Simulation summary

Formula, Symmetry, Theory, Bulk modulus [GPa]
tetragonal CaCo₂Sn₂, "I4/mmm, No. 139", GGA-PBEsol, 87
trigonal Ga₅BP₄Sb₂, "P3m1, No. 156", PET-OMAD-S (machine-learned potential), 71